Task: estimate the r²SCAN ΔSCF on r²SCAN+rVV10 geometries result for a surface Mg atom (bonded to 5 O, and to F of the adsorbate; 0.1 Å above the adsorbate-free surface's top heavy atom; one of 4 alike) beside the adsorbed product of the step WF6 → WF5* + F* on bare MgO(100) (coverage 0.71 per nm²) (remark: its lab check passed, but had no case like this; the product may have lower forms).
Answer: Mg 2p3/2 relative binding energy (substrate line set to zero) 0.66 eV, Mg 2p3/2 XPS shift due to initial-state effects, measured from the substrate's own peak 0.36 eV and relaxation contribution to the Mg 2p3/2 chemical shift with respect to the substrate peak 0.30 eV